## monoclinic zirconium dioxide (P21/c), gallium–vacancy complex (GaZr–VO), lowest formation energy configuration for each q
HSE06 results
remark: not checked against measurements
relaxation volume (charge +2, Fermi level at the valence band top): -1.8 Å³
relaxation volume (charge +2, Fermi level at the conduction band bottom): -3.0 Å³